compound  symmetry  case  functional  remark  result
monoclinic ordered PdSi0.25Ge0.75  Pm  -  r²SCAN  doubtful: it includes the strain energy of another functional's geometry  energy of formation -0.44 eV per atom
HfTiSi2  Pmn21  (100) surface, 7.4 Å film  MACE-MPA-0 (machine-learned potential)  -  surface energy 1.88 J/m²
(110)-oriented tetragonal ordered PbS0.5Se0.5 surface  P4/mmm  6.1 Å film  HSE06@PBE  -  electron affinity 2.84 eV
(100)-oriented tetragonal Ga3SbS4 surface  I4/mmm  8.2 Å film  DFT-LDA  -  work function 4.53 eV